Simulation summary

Cd2Hg2SeS3 (space group C2) | r2SCAN meta-GGA | volume: 26.5 Å³/atom
trigonal C1 Cr1 Hf1 (space group P3m1, trigonal) | AM05 | volume: 12.5 Å³/atom
tetragonal Ag1 Cu1 Zr4 (space group I422, tetragonal) | DFT (PBEsol) (remark: without LO-TO splitting) | highest zone-center phonon: 260 cm-1
Sb2BiPTe2Se4 (space group Cm) | PET-MAD-S 1.6+D3(BJ) (machine-learned potential) | shear modulus (Hill average): 15.78 GPa | Young's modulus (Hill average): 39.07 GPa | highest zone-centre vibration of the computed cell: 321.7 cm⁻¹ | Poisson's ratio (Hill average): 0.238